## Si–O bond cleavage by aqueous OH⁻ in the low-k organosilicate cluster model Si(CH3)(OH)2-OSiH3, 6 further explicit waters, etchant at 1 mol/L, associative path
LC-ωPBE-D3(BJ)/SMD//B3LYP-D4 results
remark: this method missed its lab check; the change with temperature is unreliable
log10 k (Eyring, per bond, k in s⁻¹, 80 °C, 1 M etchant): 3.0